Simulation summary

r2SCAN predicts that monoclinic Mg₂Si₅N₈ (P2₁, No. 4) has a shear modulus of 98 GPa and a modulus of elasticity in tension of 236 GPa. r2SCAN gives HfTi4B5 (I4/m) a net magnetic moment μ of 0.00 μB per atom. r2SCAN gives monoclinic ordered AuGaTe₀.₅S₁.₅ (C2, No. 5) an E_form of -0.39 eV per atom. B3LYP gives triclinic W₈NiBa₇O₃₂ (P1, No. 1) (remark: the magnetic order is undecided) a net magnetic moment μ of 0.04 μB per atom. PBEsol predicts that a (213̄1) slab of rhombohedral Al₃VZr₂ (R3̄m, No. 166) has a surface formation energy of 2.05 J m⁻². the study of adsorption in HSE06 (starting from r2SCAN's structures) predicts that a (100) slab of monoclinic Cu₂RbSb₂ (C2/m, No. 12) (slab: large) has an adsorption energy E_ads of H₂O calculated with the HSE06 hybrid functional of -0.51 eV, an adsorption energy E_ads of NH₃ calculated with the HSE06 hybrid functional of -0.36 eV and a ΔE_ad(H₂O) − ΔE_ad(NH₃) from hybrid DFT (HSE06) of -0.146 eV. r2SCANh gives triclinic ordered BiIn₀.₈₇₅Al₀.₁₂₅O₃ (P1, No. 1) an E_form of -1.59 eV per atom. r2SCAN gives a (312) slab of tetragonal HgK₂GeTe₄ (I4̄2m, No. 121) a surface formation energy of 0.27 J m⁻². r2SCAN+rVV10 gives monoclinic Sb₂F₇ (P2₁/m, No. 11) an E_form of -2.52 eV per atom. r2SCAN gives a (101̄0) slab of TiP-type ZrAs a surface formation energy of 1.17 J m⁻². r2SCAN predicts that the (31-1) surface of Zr2ZnGa3 (Cm) has a surface formation energy of 1.48 J m⁻². the study of a defect (r2SCAN, against HSE06's band edges) gives the F interstitial in orthorhombic ZnSiO₃ (Ibam, No. 72) a ΔH_f of the defect at E_F = E_VBM + E_g/2 in its most favorable growth limit of 1.38 eV and an E_f(F_i) at E_F = E_VBM + E_g/2 with μ_F at its elemental value of -1.36 eV. r2SCAN+rVV10 predicts that orthorhombic MoSn₈Pb₇Te₁₆ (Fmm2, No. 42) has an E_form of -0.30 eV per atom. PBEsol predicts that rhombohedral Cr₇Ti₆ (R3̄m, No. 166) has a cell volume per atom of 13.5 A^3/atom. r2SCAN predicts that RbGe3As3 (Pnma) has an E_form of -0.26 eV per atom. r2SCAN predicts that triclinic ReHf₁₅O₃₂ (P1, No. 1) has a cell volume per atom of 11.5 A^3/atom. G₀W₀@r2SCAN gives orthorhombic TaY₃O₇ (C222₁, No. 20) a bandgap calculated with G0W0 of 5.81 eV. r2SCAN gives tetragonal Cu₄KSe₃ (P4/mmm, No. 123) an E_form of -0.45 eV per atom. r2SCAN+rVV10 predicts that CuHg2GaTe4 (Pmn21) has a net magnetic moment μ of 0.00 μB per atom. r2SCAN predicts that the (010) surface of CrB-type HfAl (Cmcm) has a surface formation energy of 1.88 J m⁻². r2SCAN+rVV10 predicts that orthorhombic CoHo₃O₆ (Cmc2₁, No. 36) has a m*_DOS,e of 18.83 mₑ, a m*_DOS,h of 15.36 mₑ, a minimum CB to CB+1 separation ΔE_min around the CBM of 0.00 eV, an electron effective mass in the lightest direction of 42.73 mₑ, an abs(E_c↑ − E_c↓) of 3.01 eV and a CB to CB+1 separation ΔE at the CBM k-point of 0.16 eV. RPBE predicts that a (0001) slab of rhombohedral Cu₆Pt₅ (R3̄m, No. 166) (slab: large) has an O adsorption energy (RPBE) of 0.68 eV, a RPBE E_ad(OOH) of 3.33 eV and a RPBE adsorption energy of O relative to that of OOH of -2.65 eV. r2SCAN gives orthorhombic AlBaH₅ (Pna2₁, No. 33) a calculated energy gap of 3.18 eV. HSE06+D3 predicts that trigonal Ge₃TeSe₂ (P3m1, No. 156) has a calculated energy gap of 0.66 eV.